According to derived from G0W0 with the Wannier-Mott model (from r²SCAN), zinc-blende ZnSe has a calculated absolute offset of the optical energy gap from 2.5 eV of 0.24 eV.
According to derived from G0W0 with the Wannier-Mott model (from r²SCAN), LiZn₂InSe₄ (space group P4̄2m, no. 111) has a calculated absolute offset of the optical energy gap from 2.5 eV of 0.05 eV.